DFT results

Mo1 Si1 V2 (Ama2, no. 40) was studied in DFT (r2SCAN), where its elastic modulus c44 equals 149 GPa, its elastic modulus c55 equals 121 GPa and its elastic modulus c66 equals 124 GPa. Within DFT (r2SCAN), Fe5 Ge2 (C2/m, no. 12) is found to have an elastic modulus c11 of 234 GPa, an elastic modulus c12 of 124 GPa, an elastic modulus c13 of 90.4 GPa, an elastic modulus c22 of 170 GPa, an elastic modulus c23 of 139 GPa and an elastic modulus c33 of 195 GPa. N5 Ti4 V1 (C2/m, no. 12) was studied in DFT (r2SCAN), where its elastic modulus c11 equals 517 GPa, its elastic modulus c12 equals 176 GPa, its elastic modulus c13 equals 158 GPa, its elastic modulus c22 equals 544 GPa, its elastic modulus c23 equals 138 GPa and its elastic modulus c33 equals 561 GPa. Within DFT (r2SCAN), Ga2 Yb1 (P6/mmm, no. 191) is found to have an elastic modulus c11 of 153 GPa, an elastic modulus c12 of 35.7 GPa, an elastic modulus c13 of 46.5 GPa, an elastic modulus c33 of 42.1 GPa and an elastic modulus c44 of 56.6 GPa. Within DFT (r2SCAN), Ga2 Sr3 Zn3 (Cmcm, no. 63) is found to have an elastic modulus c11 of 79.2 GPa, an elastic modulus c12 of 27.2 GPa, an elastic modulus c13 of 22.1 GPa, an elastic modulus c22 of 66.3 GPa, an elastic modulus c23 of 9.2 GPa and an elastic modulus c33 of 63.3 GPa. Within r2SCAN+U, Bi1 Cu1 Ni1 O4 (Imma, no. 74) is found to have an elastic modulus c44 of 75.8 GPa, an elastic modulus c55 of 49.8 GPa and an elastic modulus c66 of 41.2 GPa. Within r2SCAN+rVV10, Ga1 Te4 Zr2 (C2/m, no. 12) is found to have an elastic modulus c46 of -3.5 GPa. Within DFT (r2SCAN), Hf2ZrNbN4 (P2/m) is found to have an elastic modulus c46 of 60.8 GPa.